Computed values

Calculations on a neutral Zn vacancy (site 1 of 2) in 4H-ZnS (P63mc) (32-atom cell, Zn-rich) with LDA (remark: doubtful: it includes the strain energy of another functional's geometry) yield a defect formation enthalpy ΔH_f of 4.29 eV.